Computed values

compound, space group, theory, remark, electron effective mass [m₀]
Rb4AuBr3, Cmmm, TASK, -, 1.03
BaSnO2, Pmmn, r2SCAN, doubtful, 0.95
PbTl2Se2O8, R-3m, WC, -, 0.52
AuSnAs, R3m, PBEsol, -, 0.06
Y2CuAgSe4, Cm, r2SCAN+D3(BJ)-ATM, -, 0.91
CdHg4Zn3S8, P3m1, r2SCAN, -, 0.09
TiPt2S6, C2/m, rVV10, doubtful, 0.50
Na2Li2SrP2, R-3m, WC, -, 0.38